| Compound | Symmetry | Case | Method | Remark | Result |
|---|---|---|---|---|---|
| F-covered monoclinic ZrO2(-111), 18.0 F atoms/nm² | - | ligand transfer F* + HCOOH → HCOO* + HF, which hands HCOO to a top Zr atom (originally bonded to 5 F and 3 O), 1.33 nm² surface cell | HSE06-D3(BJ)//r2SCAN+rVV10 | not checked against measurements; the starting site has a lower form; the surface is metastable, as it has a lower form | binding energy of the reactant on the surface before reaction (negative if bound) -1.23 eV; final-state energy before desorption, relative to the separated reactants -0.31 eV; reaction energy ΔE = E(separated products) − E(separated reactants), lowest-energy surface structure found -0.33 eV |
| V | Im-3m | Cl_{i} migration | r2SCAN+rVV10 on rescaled r2SCAN geometries | not checked against measurements; run without spin, though r2SCAN would give the crystal moments | 3D migration energy barrier Em without zero-point correction 0.71 eV; Em for 3D diffusion (incl. r2SCAN ZPE) 0.69 eV |
| TiN(111) with NH adsorbed at 100% of the lattice positions that the next N atoms would occupy | - | surface Ti atom (bonded to 3 N, and to 2 F of the adsorbate; 1.0 Å above the adsorbate-free surface's top heavy atom) beside reacted F2 (split into 2 × F (on Ti)), 1.08 nm⁻² coverage | PBEsol ΔSCF on r2SCAN+rVV10 geometries | its lab check passed, but had no case like this; an idealized termination; its calibration, in a metal, may not carry over; other products may be lower | Ti 2p3/2 core-level binding energy relative to EF (calibrated against one experimental peak) 456.06 eV |
| bare Cu(110) surface | - | ordered monolayer of the thiol C4H10S (R-SH → RS* + ½ H2, R = butyl), 4.46 × 10¹⁴ molecules/cm², 2 per cell | optB88-vdW on rev-vdW-DF2 geometries | not checked against measurements; without the metal adatoms that real thiolates bind; a thicker slab binds a little more weakly | SAM formation energy per molecule vs the unfunctionalized surface and gas-phase precursor (negative if exothermic) -1.92 eV |